First-principles data

vdW-DF3-opt2 gives the (100) surface plane of BeZnSn2As4 in I-4 (14.3 Å film) an electron affinity of 4.13 eV.
HISS+SOC predicts that a sheet of ScSbSeTe2 in C2/m (1 layer) has an electron affinity of 3.96 eV.
r2SCAN gives a sheet of MnS2 an electron affinity of 5.40 eV.
r2SCAN+rVV10 predicts that the (110) surface plane of Ca3SiO4Br2 in P-1 (8.8 Å film) has an electron affinity of 2.09 eV.
TASK gives the (11-20) surface plane of LaCuS2 in P3m1 (10.1 Å film) an electron affinity of 1.58 eV.
revTPSS gives the (100) surface plane of Rb2SiH5F in I4mm (11.4 Å film) an electron affinity of 1.28 eV.
PBEsol predicts that the (100) surface of GaAl4PSb4 in Imm2 (8.5 Å film) has an electron affinity of 4.22 eV.
HSE06 predicts that the (010) surface plane of Mg2Ta2O7 in P-1 (15.4 Å film) has an electron affinity of 2.26 eV.
r2SCAN predicts that the (11-20) surface plane of Na3LaCl6 in R-3 (3.5 Å film) has an electron affinity of 2.53 eV.
LDA gives the (10-10) surface of Li4BaBi2 in R-3m (5.6 Å film) (remark: doubtful: the cells may differ in a second way, such as a distortion that only some of them made, so their differences needn't come from the stated change) an electron affinity of 2.76 eV.
LDA gives the (100) surface of Ag2TeI4 in I4/m (16.0 Å film) an electron affinity of 5.20 eV.
N12 predicts that the (10-10) surface of MgAgCl3 in P-31m (5.7 Å film) has an electron affinity of 3.71 eV.
PBEsol gives the (11-20) surface plane of ordered Mg0.2Cd0.4Hg0.4Te in R3m (4.6 Å film) an electron affinity of 3.50 eV.
PBEsol predicts that the (010) surface of MgCdSSe in Cm (4.2 Å film) has an electron affinity of 3.57 eV.
HSE06 gives the (11-20) surface plane of ScCuSe2 in P3m1 (11.7 Å film) an electron affinity of 3.52 eV.
HSEsol predicts that the (100) surface of RbCuO2 in C2/c (15.9 Å film) has an electron affinity of 4.01 eV.
PBEsol predicts that Ge substituting for Sn in a sheet of SnPtO4 (25% Ge) has an electron affinity of 5.24 eV.
r2SCAN predicts that the (010) surface plane of CaLaCuTe3 in P21/m (8.6 Å film) has an electron affinity of 3.18 eV.
r2SCAN+D3(BJ) gives a sheet of Sb6Se2Te7 in Cm (2 layers) (remark: doubtful) an electron affinity of 4.23 eV.
TM gives the (001) surface plane of IrAsTe in P21/c (9.3 Å film) an electron affinity of 4.56 eV.
LDA predicts that the (100) surface plane of ordered Ga0.4Al0.6Sb in I-4m2 (6.5 Å film) has an electron affinity of 4.90 eV.
PBEsol predicts that the (001) surface plane of inverse trirutile Cr2TeO6 (9.1 Å film) has an electron affinity of 5.79 eV.
HSE06@PBE predicts that the (001) surface of SnO2 in Fd-3m (9.0 Å film) has an electron affinity of 4.88 eV. When SnO2 (P42/mnm) is measured, the electron affinity is 4.8 eV.
TPSS gives the (100) surface plane of ordered MgS0.5Se0.5 in Pmmn (3.8 Å film) an electron affinity of 3.16 eV.